crystal & space group & case & theory & remark & result \\
\hline
adsorbed BF3 on Rh(100) & - & - & detailed balance with unit sticking on optB88-vdW//rev-vdW-DF2 & the same calculation in rev-vdW-DF2 missed its lab check on binding energies & common logarithm of the desorption rate coefficient k_des in s⁻¹ at 200 °C 12.0; common logarithm of the desorption rate coefficient k_des in s⁻¹ at 300 °C 12.3; common logarithm of the desorption rate coefficient k_des in s⁻¹ at 400 °C 12.5 \\
perovskite BaZrO3 with 1 Ga for Zr and 1 Ta for Zr in 8 formula units & - & lowest arrangement found, stress-free, space group P4/m, pseudocubic axes a ≤ b ≤ c, single domain at 0 K and fixed strain & LDA & the same calculation in r2SCAN+rVV10 missed its lab check & avg. static dielectric constant κ 46.6; static dielectric constant along a 46.6; static permittivity εb 46.6; static permittivity εc 46.4 \\
reaction Mo(acac)3* + O* → Mo(CH3C(O)CC(CH3)O)(acac)2* + OH* on Mo(110) precovered with 6.8 O per nm² & - & 1.75 nm² cell, acac: acetylacetonate & harmonic transition-state theory on RPBE//rev-vdW-DF2 & close to its periodic image, so may depend on the cell's size; may be too fast, as any rise to the separated fragments isn't counted & log10 of the forward rate coefficient in s⁻¹ per surface site at 200 °C, for unit coverages of the reactants -5.0; log10 of the forward rate coefficient in s⁻¹ per surface site at 300 °C, for unit coverages of the reactants -1.6; log10 of the forward rate coefficient in s⁻¹ per surface site at 400 °C, for unit coverages of the reactants 0.8 \\
In-Ga-O in the amorphous phase (In:Ga at. ratio 1:5) & - & hydroxyl's O at interstitial H (charge +1) & LAK with a full core hole on r2SCAN geometries & such values missed their lab check; a learned potential made the glass; some sites include a lasting rearrangement of the glass & onset energy E_onset of the O K absorption edge at 0.25 Mb (average of 32 site values, 1 eV broadening, calibrated against the measured ZnO peak) 533.93 eV; min E_onset of the O K edge (32 sites, σ_abs = 0.25 Mb, broadening 1 eV, aligned to exp. ZnO peak) 533.32 eV; maximum O K-edge absorption onset over 32 sites (cross-section threshold 0.25 Mb, 1 eV broadening, calibrated to the measured ZnO peak) 534.87 eV; 1σ(E_onset) for O K-edge absorption over 32 sites 0.35 eV; ⟨E_onset⟩ of the O K edge (mean of 14 sites coordinated to 2 Ga, σ_abs = 0.25 Mb, broadening 1 eV, aligned to exp. ZnO peak) 534.11 eV; average O K-edge XAS onset for the 5 atoms with 2 In and 1 Ga nearest neighbors (σ_abs = 0.25 Mb, 1 eV broadening, calibrated against the measured peak of ZnO) 533.75 eV \\
dissociation of adsorbed Si2H6 into 2 adsorbed SiH3 on Ru(10-15) at an O precoverage of 8.9 nm⁻² & - & supercell area of 1.35 nm² & rev-vdW-DF2 & not checked against measurements; it may split as it lands; the layer rearranges into a higher form than its reference, and a lower one may exist; the search may have missed a lower arrangement of the layer & reaction energy at infinite separation of the adsorbed species -2.69 eV \\
gas-phase reaction Cr(iPr-amd)3 → Cr(iPr-amd)2 + iPr-amd & - & iPr-amd: N,N'-diisopropylacetamidinato & a collision-limit estimate on r2SCAN-D4//PBE0-D3(BJ) & not checked against measurements & upper bound on log10(k∞/s⁻¹) at 400 °C -0.8 \\
Pca2₁ Hf0.5Zr0.5O2 with 3.12% Sc on cation sites and 1.56% H on anion sites & - & unstressed, one Zr16Hf15ScO63H special quasi-random structure, single-domain, long axis labelled 1, positive 3 along the polarization relative to the fluorite parent phase & r2SCAN+rVV10 & not checked against measurements & stiffness coefficient C44 91 GPa; stiffness coefficient C55 93 GPa; stiffness coefficient C66 130 GPa \\
adsorbate-free Pd(111) & - & C atom (in C6H18N3Ti; bonded to 3 H and N; one of 6 alike) of the adsorbed product of the step Ti(NMe2)4 → Ti(NMe2)3* + NMe2*, adsorbed at a surface density of 0.95 × 10¹⁴ per cm² & r2SCAN on r2SCAN+rVV10 geometries & the product may have lower forms & net Bader charge of the carbon atom in the ground state 0.30 e; QTAIM charge of C in the presence of the core hole, including the hole's charge -0.80 e; Bader electrons gained by the adsorbate upon core-hole creation (overestimates the charge transfer) 0.64; difference between the highest and lowest initial-state C 1s shifts of like atoms 0.53 eV \\
Si-terminated bare CoSi2(111) surface (outermost trilayer Si-Co-Si) & - & F atom (bonded to Ta; one of 3 alike) of intact adsorbed TaF5, adsorbed at a surface density of 0.91 × 10¹⁴ per cm² & PBEsol ΔSCF on r2SCAN+rVV10 geometries & not checked against measurements; partly dissociated, with a bond stretched by over 18% & ΔEB(F 1s) + Φ(adsorbate-free surface), relative to the average over 5 F bonded to Ta in gaseous TaF5 -2.89 eV \\
AlN(0001) surface with three F atoms per four surface Al atoms & - & Si atom (in C3H9Si; bonded to 3 C, and to F of the surface) of reacted SiMe3Cl (split into C3H9Si (on F) and Cl (on Al)), adsorbed at a surface density of 1.00 × 10¹⁴ per cm² & r2SCAN ΔSCF on r2SCAN+rVV10 geometries & its lab check passed, but had no case like this; the slab has an unscreened polarization field; the slab's own field lowers the top's lines by roughly 0.55 eV against the substrate's; other products may be lower & Si 2p3/2 core-level binding energy (CLBE, from the surface's pre-adsorption vacuum level, aligned to one measured peak) 107.15 eV \\
alpha-Al2O3 & R-3c & C on Al's site next to Ge on Al's site, charge 0 & r²SCAN & - & O Bader charge averaged over 3 atoms of the type with the lower signed value among 2 types 1.9 Å from the defect center -1.53 e; mean Bader charge on the 3 O atoms in the higher-valued of 2 groups at 1.9 Å from the defect centre -1.40 e; Bader charge on a single Al atom at 2.6 Å from the defect centre 2.52 e; ⟨q_Bader⟩ over 3 O atoms at 3.6 Å from the defect centre -1.56 e; Bader charge on a single Al atom at 3.9 Å from the defect centre 2.51 e; ⟨q_Bader⟩ over 3 O atoms at 3.9 Å from the defect centre -1.68 e \\
amorphous In-Ga-Zn oxide (In:Ga:Zn = 4:1:1) & - & O atom (bonded to 4 In; 3.17 Å from the defect) at interstitial H (charge +1; as a hydroxyl; nearest metals In at 2.6 Å, In at 2.7 Å, In at 2.7 Å, In at 3.0 Å and In at 3.1 Å) & r²SCAN & such values missed their lab check; a learned potential made the glass & ¹⁷O NMR quadrupolar coupling parameter C_Q 3.28 MHz; quadrupolar asymmetry parameter ηQ 0.22 \\
F-terminated Ge(100)-(2×1) (one F per dimer atom) & - & etch step (*Ge)2(*GeF)GeF + Cl2(g) → (*Ge)2GeClF + *GeClF (Cl2 breaking the Ge-Ge dimer bond), cell area 1.28 nm² & r2SCAN+rVV10 & - & product-state Ge-Cl distance, shorter of the two newly formed bonds 2.12 Å; product Ge-Cl bond length, longer of two newly formed bonds 2.12 Å \\
Sc,W-codoped polar orthorhombic ZrO2 (Pca2₁) with 12.5% Sc and 6.25% W on the cation sites & - & unstressed, one Zr26Sc4W2O64 special quasi-random structure, single-domain, long axis labelled 1, positive 3 along the polarization relative to the fluorite parent phase & HSE06 & not checked against measurements & stiffness coefficient C11 272 GPa; stiffness coefficient C22 364 GPa; stiffness coefficient C33 370 GPa; stiffness coefficient C23 113 GPa; stiffness coefficient C13 66 GPa; stiffness coefficient C12 96 GPa \\
unsupported 2-cation-layer (010) slab cleaved from ferroelectric o-HfO2 (Pca21) & - & polarization along c, fluorine substituted for oxygen 2:1 on both surfaces, 2 O replaced per surface per 26 Å² cell & r2SCAN on r2SCAN+rVV10 geometries & not checked against measurements; the bare film is only metastable; it may have no barrier to the lower form; only metastable & E(products) − E(reactants) per O replaced by 2 F when the clean slab reacts with HF and liberates H2O -2.424 eV \\
V_O with 2 added H near the a-ZrO2/a-SiO2 interface & - & 0.3 Å deep in a-ZrO2, measured from interface 1 & HSE06 & one site in one model; shallow levels aren't counted; the passivant doesn't stay bonded at the defect; a nearby site is lower; a lower state of another sort isn't counted & thermodynamically stable charge state with EF at the valence band maximum of amorphous ZrO2 4 e; stable charge q with the Fermi energy at the amorphous ZrO2 conduction-band edge -2 e \\
sinoite (Si2N2O) & - & Bi substituting for Si, N↑ − N↓ equivalent to 0 μB at q = +1 and 1 μB at q = 0 & HISS & this method missed its lab check & (0/+) charge transition level above the VBM 2.49 eV; (0/+) charge transition level below the CBM 4.94 eV \\
a-In–Ga–Zn–O with cation ratio In:Ga:Zn = 2:1:3 & - & Zn atom (with a share of the trapped electrons; neighbours O at 1.92, 1.97 and 1.97 Å; nearest metal In at 2.80 Å; 4.25 Å from the defect) at interstitial H (charge -1; as a hydroxyl; nearest metals Zn at 2.5 Å, In at 2.7 Å, Zn at 2.7 Å, Zn at 2.8 Å and In at 3.1 Å) & r²SCAN & not checked against measurements; a learned potential made the glass; metals trap two of the electrons, and in HSE06 such forms are almost never as stable as charge +1; includes a lasting rearrangement of the glass; without the cell's charged background, about 0.2 eV higher per unit of positive charge; with the core hole its sign may differ & initial-state zinc 1s core-electron binding energy minus its mean value in the film without defects 0.74 eV; Zn 1s binding energy shift without final-state effects, relative to the same atom in the absence of the defect 0.48 eV \\
Si(110), with one H on each top Si atom & - & etch step (*Si)SiF3 → *SiF + SiF2(g) (SiF2 leaving; once the site has reacted with 2 HF), 1.25 nm² cell & r2SCAN+rVV10 & this method missed its lab check on barriers; a lower path may exist; may include the relief of strain in an etched pit & backward activation energy Ea,b (adsorbed products as reference) 1.07 eV \\
Si at the Σ5 (310)[001] symmetric tilt grain boundary in bcc W & - & interstitial, 1.26 solute atoms per nm² & PBEsol + spin-orbit coupling + Landauer transport & the same calculation in r2SCAN missed its lab check on pure metals' clean boundaries; may not be converged & segregation-induced change in GB specific resistance 0.010 fΩ m²; areal resistance 1.25 fΩ m²; average electron reflection coefficient 50.2 %; ballistic Landauer conductance per unit area 0.4018 ×10¹⁵ S/m² \\
gallium arsenide GaAs & - & Bi substituting for Ga, N↑ − N↓ equivalent to 0 μB at q = +2 and 1 μB at q = +1 & r²SCAN & from an extrapolated curve; such barriers missed their lab check, and real ones can be far lower & classical barrier to electron trapping by the defect in charge state +2, from configuration-coordinate curves 1.10 eV \\
CuAu-I GaAlAs2 & - & Pd substituting for Ga, ordered alloy, chemical potentials referenced to the elemental phases & r2SCAN with HSE06 band edges & not checked against measurements & formation energy with the Fermi level at midgap 2.16 eV; thermodynamically stable charge state at EF = E_VBM + Eg/2 -1 e \\
a 2-atom Zn cluster on α-cristobalite SiO2(101) with 4.9 single silanols per nm² & - & lowest form found, unreacted with the surface & PBEsol & the same calculation in r2SCAN+rVV10 missed its lab check & energy gain per atom on clustering of isolated adatoms (positive if clustering is favorable) 0.07 eV; energy cost of splitting off one atom as an isolated adatom 0.14 eV; formation energy per atom with respect to bulk metal 1.45 eV; E_bind per atom, free-atom reference (positive = stable) 0.14 eV \\
interstitial O near the interface of SiO2 on the polar faces of Al0.25Ga0.75N & - & 0.3 Å into the amorphous SiO2 from interface 2, the N face, (000-1), of Al0.25Ga0.75N against SiO2, bonded to 1 Ga + 1 O + 1 Si at charge +2, bonded to 1 Ga + 1 Si at charge -2 & TASK & one site in one model; a metastable level in HSE06; the defect moves or rebonds away from this site; its depth differs with its charge; the same calculation in HSE06 missed its lab check & thermodynamic charge transition level ε(0/-1) referenced to the Al0.25Ga0.75N valence band maximum 2.29 eV \\
molybdenum phosphide MoP & P-6m2 & freestanding nanowire (growth direction [2-1-10], diameter 1.21 nm), modeled as a periodic Mo13P13 cell of 26 atoms & r²SCAN & magnetic here, unlike the bulk, perhaps spuriously; functionals differ widely on its moments; another spin state competes; another spin state is nearly tied, and may conduct very differently & Fermi-level DOS per atom 0.422 states/(eV atom) \\
alpha-quartz GeO2 & P3_121 & Si substituting for Ge adjacent to Hf substituting for Ge, charge 0, C1 symmetry, local vibrational mode: the 4th highest of 9, mostly of atoms other than the defect's Si & r²SCAN & may lie within the host's longitudinal optical band & modal KE fraction (O neighbour, 1.63 Å from defect Si) 0.63; KE(defect Si)/KE(mode) 0.09; modal KE fraction (O neighbour, 1.64 Å from defect Si) 0.09; modal KE fraction (O neighbour, 1.61 Å from defect Si) 0.03; modal KE fraction (O neighbour, 1.62 Å from defect Si) 0.03 \\
the gas-phase ion-pair formation e⁻ + AsCl2(OiPr) → AsCl2⁻ + OiPr⁺ (rearranged) + e⁻ & - & - & CCSD(T)//ωB97X-D3(BJ) & not checked against measurements; a ground state's spin is unsure & thermodynamic energy threshold E_thr at 0 K 7.26 eV \\
CH4-adsorbed slab of hydroxylated tetragonal SrTiO3(001), SrO-ended, with 3.3/nm² OH bridging pairs of Sr and 3.3/nm² lattice OH & - & molecular adsorbate, areal density 0.83 nm⁻² & r2SCAN+rVV10 & not checked against measurements; the real surface's reconstruction is left out; the surface is metastable, as it has a lower form & adsorption energy (negative if bound) -0.25 eV \\
the reaction Ir(hfac)(CO)2* → Ir(CF3C(O)CC(CF3)O)(CO)2* + H* on Ir(100) & - & hfac: hexafluoroacetylacetonate & rev-vdW-DF2 & this method puts whole depositions too far uphill & reaction energy at infinite separation of the adsorbed species -0.43 eV \\
gaseous IrCp(SMe2) & - & name: (cyclopentadienyl)(dimethyl sulfide)iridium & G0W0@ωB97X-D3(BJ)//ωB97X-D3(BJ) & not checked against measurements; a ground state's spin is unsure & negative of the energy of occupied level 19 relative to vacuum, counted from the highest, degenerate levels grouped 20.1 eV; negative of the energy of occupied level 20 relative to vacuum, counted from the highest, degenerate levels grouped 22.3 eV; negative of the energy of occupied level 21 relative to vacuum, counted from the highest, degenerate levels grouped 22.8 eV; negative of the energy of occupied level 22 relative to vacuum, counted from the highest, degenerate levels grouped 25.2 eV; negative of the energy of occupied level 23 relative to vacuum, counted from the highest, degenerate levels grouped 26.8 eV \\
Ga-Zn-O in the amorphous phase (Ga:Zn at. ratio 1:2) & - & O atom (bonded to 4 Zn; 2.70 Å from the defect) at an O vacancy holding one H (charge -1; as H on metal; the missing O was bonded to 1 Ga and 3 Zn; nearest metals Ga at 1.8 Å, Zn at 2.1 Å, Zn at 2.2 Å, Zn at 2.8 Å and Zn at 3.2 Å) & r²SCAN & not checked against measurements; a learned potential made the glass; metals trap two of the electrons, and in HSE06 such forms are almost never as stable as charge +1; without the cell's charged background, about 0.2 eV higher per unit of positive charge; with the core hole its sign may differ & initial-state oxygen 1s core-electron binding energy minus its mean value in the film without defects -0.02 eV; O 1s binding energy shift without final-state effects, relative to the same atom in the absence of the defect 0.13 eV \\
gaseous Ge(iPr)Cl3 & - & name: trichloro(isopropyl)germane & G0W0@ωB97X-D3(BJ)//ωB97X-D3(BJ) & - & negative of the energy of occupied level 1 relative to vacuum, counted from the highest, degenerate levels grouped 11.0 eV; negative of the energy of occupied level 2 relative to vacuum, counted from the highest, degenerate levels grouped 11.8 eV; negative of the energy of occupied level 3 relative to vacuum, counted from the highest, degenerate levels grouped 12.4 eV; negative of the energy of occupied level 4 relative to vacuum, counted from the highest, degenerate levels grouped 12.9 eV; negative of the energy of occupied level 5 relative to vacuum, counted from the highest, degenerate levels grouped 13.0 eV; negative of the energy of occupied level 6 relative to vacuum, counted from the highest, degenerate levels grouped 13.1 eV \\